Simulation summary

| Formula | Space group | Case | Theory | Remark | Result |
|---|---|---|---|---|---|
| orthorhombic yttrium scandium oxide (YScO$_{3}$) | Imma, No. 74 | Ba-on-Y substitution, with 12.5% barium | DFT-PBEsol | doubtful: the moment doesn't fit the electron count, so bands are partly filled on this k-mesh | net spin moment of the cell 0.779 μB; largest spin moment on one atom 0.285 μB |
| trigonal As4 Ga1 In5 P2 | P3m1, No. 156 | Si-on-Ga substitution, substituted fraction x = 1/4 | HSE12 | doubtful | net spin moment of the cell 0.000 μB; largest spin moment on one atom 0.000 μB |
| tetragonal Cd7 Se6 Te1 | I-4m2, No. 119 | As-on-Se substitution (site 2 of 3), substituted fraction x = 1/12 | r²SCAN+D3(BJ) | doubtful | net spin moment of the cell 0.402 μB; largest spin moment on one atom 0.164 μB |
| cubic barium zirconium sulfide (Ba$_{6}$ZrS$_{8}$) | Fm-3m, No. 225 | P-on-S substitution (5-fold site), substituted fraction x = 1/16 | DFT-r2SCAN | - | net spin moment of the cell 1 μB; largest spin moment on one atom 0.521 μB |
| tetragonal potassium platinum gold oxide (K$_{5}$PtAuO$_{2}$) | P4/mmm, No. 123 | neutral H at an interstitial site, 36-atom supercell | r²SCAN+D3(BJ) | - | net spin moment of the cell 1 μB; largest spin moment on one atom 0.124 μB |
| 8H-SiC | P63mc | In substituting for Si (site 3 of 4), 12.5% In | DFT (LDA) | doubtful | net spin moment of the cell 0.210 μB; largest spin moment on one atom 0.146 μB |
| monoclinic F1 O3 P1 Sr1 | P2$_{1}$/c, No. 14 | S-on-F substitution, substituted fraction x = 1/4 | optB88-vdW | - | net spin moment of the cell 1 μB; largest spin moment on one atom 0.662 μB |
| rhombohedral Al1 In6 P6 Sb1 | R3m, No. 160 | neutral In-site vacancy (site 3 of 6), 42-atom supercell | PBE0 | doubtful | net spin moment of the cell 0.500 μB; largest spin moment on one atom 0.072 μB |
| rhombohedral Mg1 O8 S2 Sr1 | R-3, No. 148 | N-on-O substitution (3-fold site), substituted fraction x = 1/24 | DFT-PBEsol | - | net spin moment of the cell 1 μB; largest spin moment on one atom 0.494 μB |
| orthorhombic Ge1 Mg2 N4 Si1 | Pmn2$_{1}$, No. 31 | In-on-Si substitution, substituted fraction x = 1/4 | r²SCAN+rVV10 | - | net spin moment of the cell 1 μB; largest spin moment on one atom 0.192 μB |
| monoclinic Li8 O16 Se3 Te1 | P2, No. 3 | neutral Li-site vacancy (site 3 of 5), 28-atom supercell | DFT (LDA) | - | net spin moment of the cell 1 μB |
| orthorhombic Al2 Ge1 O4 | Ama2, No. 40 | neutral Ge-site vacancy, 42-atom supercell | SOGGA | - | net spin moment of the cell 0.000 μB |
| chalcopyrite CdGeAs$_{2}$ | - | Re-on-Ge substitution, substituted fraction x = 1/8 | WC | doubtful | net spin moment of the cell 0.083 μB; largest spin moment on one atom 0.037 μB |
| lithium niobite (LiNbO$_{2}$) | - | Na-on-Nb substitution, substituted fraction x = 1/8 | AM05 | doubtful: the moment doesn't fit the electron count, so bands are partly filled on this k-mesh | net spin moment of the cell 0.750 μB; largest spin moment on one atom 0.184 μB |
| triclinic S2 Se1 | P1, No. 1 | Ga-on-Se substitution (site 1 of 2), substituted fraction x = 1/12 | PBEsol+D3(BJ) | - | net spin moment of the cell 0.998 μB; largest spin moment on one atom 0.172 μB |
| trigonal S5 Se5 Sn4 Ti1 | P3m1, No. 156 | Br-on-Se substitution (site 3 of 5), substituted fraction x = 1/15 | DFT-r2SCAN | doubtful | net spin moment of the cell 0.479 μB; largest spin moment on one atom 0.070 μB |
| MgCdZn2Se4 | I-42m | Cu substituting for Mg, 1 in 5 | DFT-r2SCAN | - | net spin moment of the cell 1 μB; largest spin moment on one atom 0.321 μB |
| orthorhombic scandium zinc chromium oxide (ScZnCrO$_{4}$) | Imma, No. 74 | neutral Cr on the Sc site, 28-atom supercell | DFT-r2SCAN | - | net spin moment of the cell 3 μB; largest spin moment on one atom 2.578 μB |
| W4MoO12 | I4/mmm | V substituting for W, 1 in 8 | DFT-PBEsol | doubtful | net spin moment of the cell 4.281 μB |
| Zn2TiO4 | P4322 | Cu substituting for Zn (6-fold site), 1 in 8 | DFT (LDA) | - | net spin moment of the cell 1 μB; largest spin moment on one atom 0.542 μB |
| trigonal Al2 As1 In2 P3 | P3m1, No. 156 | neutral In-site vacancy (site 2 of 2), 32-atom supercell | SOGGA | doubtful | net spin moment of the cell 0.969 μB |
| monoclinic yttrium vanadium oxide (Y$_{2}$VO$_{5}$) | C2/c, No. 15 | S-on-O substitution (site 2 of 5), substituted fraction x = 1/20 | DFT-PBEsol | - | net spin moment of the cell 4 μB; largest spin moment on one atom 0.864 μB |
| rhombohedral H4 La2 Po1 | R-3m, No. 166 | neutral H-site vacancy (6-fold site), 49-atom supercell | DFT-PBEsol | - | net spin moment of the cell 1 μB; largest spin moment on one atom 0.049 μB |
| monoclinic magnesium zirconium niobium oxide (MgZrNb$_{2}$O$_{8}$) | P2, No. 3 | neutral O-site vacancy (site 3 of 4), 48-atom supercell | DFT-r2SCAN | doubtful: two programs disagree under PBEsol | net spin moment of the cell 2 μB |